Calculated properties

monoclinic Pb₇SnPd₇ (Pm)
functional: PET-MAD-S 1.6 (machine-learned potential)
compression modulus: 78 GPa

Ba4NaAgLi2Te4F4 (I-42m)
functional: PET-MAD-S 1.6 (machine-learned potential)
compression modulus: 38 GPa

monoclinic Cu₆Pt₂Mn (C2/m)
functional: DFT (PBEsol)
remark: not the ground state
compression modulus: 185 GPa

CsLaTe2 (P63/mmc)
functional: DFT (PBEsol)
compression modulus: 26 GPa

tetragonal W₄VSi₃ (I4/mcm)
functional: MACE-MPA-0 (machine-learned potential)
compression modulus: 293 GPa

monoclinic IrGeSe (P2₁)
functional: DFT (PBEsol)
compression modulus: 151 GPa

tetragonal InRu₄Hf₅ (P4/mmm)
functional: DFT (PBEsol)
compression modulus: 155 GPa

Cu2B2S2TeSe (C2)
functional: DFT (r2SCAN)
compression modulus: 98 GPa

orthorhombic PbZnCu₂S₄ (Pmn2₁)
functional: PET-OMAD-S (machine-learned potential)
compression modulus: 68 GPa

monoclinic Sn₂Pb₃S₂Te₃ (Cm)
functional: PET-OMAD-S (machine-learned potential)
compression modulus: 47 GPa

rhombohedral Sr₂AsAt (R3̄m)
functional: DFT (PBEsol)
compression modulus: 29 GPa

Au2Cu8Ge (C2/m)
functional: DFT (PBEsol)
compression modulus: 148 GPa